Compound  Space group  System  Functional  Result
Ca6AuZn5  C2/m  -  r²SCAN  density of states N(E) averaged over approximately EF ± 0.4 eV 0.630 states/eV per atom
Ca5Zn2Al  Fmmm  -  PBEsol  density of states N(E) averaged over approximately EF ± 0.4 eV 0.864 states/eV per atom
Ni6CoPt  P-6m2  -  WC  density of states N(E) averaged over approximately EF ± 0.4 eV 1.515 states/eV per atom; spin polarization near the Fermi level -65.68 %; maximum spin magnetic moment on a single atom 1.886 μB
Ti3Mo2Si3  Amm2  -  r²SCAN  density of states N(E) averaged over approximately EF ± 0.4 eV 0.693 states/eV per atom
Mg2La3Pt2AuIn  Amm2  -  WC  density of states N(E) averaged over approximately EF ± 0.4 eV 0.696 states/eV per atom
D022 VPd3  I4/mmm  Au_Pd center (site 1 of 2), 1 out of 24  EV93  density of states N(E) averaged over approximately EF ± 0.4 eV 0.832 states/eV per atom; spin polarization near the Fermi level 35.24 %; maximum spin magnetic moment on a single atom 0.882 μB
CaYAgCu  F-43m  neutral Ca_Y center, 32-atom supercell  r²SCAN+SOC  density of states N(E) averaged over approximately EF ± 0.4 eV 0.665 states/eV per atom
BaIr2Ga9  P6/mmm  neutral V_Ir center, 24-atom supercell  r²SCAN  density of states N(E) averaged over approximately EF ± 0.4 eV 0.304 states/eV per atom